Computed values

At the DFT-r2SCAN level, the (11-21) surface of ZrPtGa (P-62c) shows a surface energy γ of 1.92 J/m^2.

According to DFT-r2SCAN, La2Ir3Ge5(130) surface (No. 72) has a surface energy γ of 1.24 J/m^2.

According to DFT-r2SCAN, Ca2ScPt7As3(105) surface (No. 119) has a surface energy γ of 1.26 J/m^2.

According to DFT-r2SCAN, Pd2Cu13(1-21) surface (No. 2) has a surface energy γ of 1.53 J/m^2.

At the DFT-r2SCAN level, CaAg2Bi2(111) surface (No. 129) (remark: perhaps lowered by a distortion) shows a surface energy γ of 0.41 J/m^2.

According to r²SCAN+rVV10, In5P3Te3(71-2) surface (No. 8) has a surface energy γ of 0.64 J/m^2.

According to DFT-r2SCAN, ordered Mg0.25Cd0.75S(001) surface (No. 115) has a surface energy γ of 0.63 J/m^2.

At the DFT-r2SCAN level, the (111) face of potassium strontium vanadate (KSrVO4) (No. 62) shows a surface energy γ of 0.62 J/m^2.

At the DFT (LDA) level, ordered W0.25Mo0.75(311) surface (No. 225) shows a surface energy γ of 3.69 J/m^2.

At the r²SCAN+rVV10 level, the (11-21) surface of W(N3)6 (P-3) (remark: perhaps lowered by a distortion) shows a surface energy γ of 0.14 J/m^2.

At the DFT-r2SCAN level, CaCuIn2(130) surface (No. 63) shows a surface energy γ of 0.78 J/m^2.

According to r²SCAN+rVV10, Ti3Pt(100) surface (No. 223) has a surface energy γ of 2.50 J/m^2.

At the DFT-r2SCAN level, the (100) surface of TaNb4W4 (I4/mmm) shows a surface energy γ of 3.23 J/m^2.

According to DFT (LDA), TaSn2(111) surface (No. 70) has a surface energy γ of 1.45 J/m^2.

According to DFT-r2SCAN, the (011) surface of Gd4C2Cl5 (Immm) has a surface energy γ of 0.30 J/m^2.

At the DFT-r2SCAN level, CeAsO(101) surface (No. 139) shows a surface energy γ of 0.61 J/m^2.